{"compound": "TaWMo2Co12", "space_group": "P-6m2", "system": "-2% biaxial strain in the (0001) plane", "method": "EAM (force field)", "elastic strain energy [meV/atom]": 11.53, "average in-plane stress (tensile positive) [GPa]": -7.967}
{"compound": "paraelectric barium aluminate", "system": "+1.2% uniaxial strain along [0001]", "method": "r²SCAN", "elastic strain energy [meV/atom]": 1.219, "uniaxial stress σ (positive in tension) [GPa]": 2.422}
{"compound": "K4Cd4As2BiSb", "space_group": "I4mm", "system": "-3.6% biaxial strain in the (110) plane", "method": "GGA-PBEsol", "elastic strain energy [meV/atom]": 14.89, "average in-plane stress (tensile positive) [GPa]": -2.361}
{"compound": "RbKCdO2", "space_group": "I4mm", "system": "+3% biaxial strain in the (001) plane", "method": "mBEEF", "elastic strain energy [meV/atom]": 4.639, "average in-plane stress (tensile positive) [GPa]": 1.098}
{"compound": "wurtzite-stannite copper zinc germanium selenide", "system": "+1.6% biaxial strain in the (100) plane", "method": "r²SCAN", "elastic strain energy [meV/atom]": 4.081, "average in-plane stress (tensile positive) [GPa]": 1.956}
{"compound": "palmierite-type strontium orthovanadate", "system": "+1.5% uniaxial strain along [1-100], other dimensions held", "method": "GGA-PBEsol", "elastic strain energy [meV/atom]": 1.037, "uniaxial stress σ (positive in tension) [GPa]": 1.744}
{"compound": "A15 V3Ir", "space_group": "No. 223", "system": "+3% shear strain between [110] and [001]", "method": "r²SCAN", "elastic strain energy [meV/atom]": 4.317, "shear component of the stress tensor [GPa]": 3.375}
{"compound": "c-indium(III) oxide", "system": "+1.5% biaxial strain in the (111) plane, other dimensions held", "method": "r²SCAN", "elastic strain energy [meV/atom]": 6.124, "average in-plane stress (tensile positive) [GPa]": 5.259}